Computed values

r2SCAN+rVV10 predicts that the band of the bend of SeH bonded to Hf (mixed with the torsion of OH bonded to Si; one mode per cell) at the reacting site after the step O-HfCl3* + H2Se → O-HfCl2(SeH)* + HCl (earlier: HfCl4 binds at O-H and loses Cl as HCl) on alpha-cristobalite SiO2 (101) surface carrying 4.9 × 10¹⁴ single silanols/cm² (1.6 nm² cell) (remark: the product may have lower forms; less sure, as it couples to atoms that were held) has a share of the assigned vibration in the band of 66 %.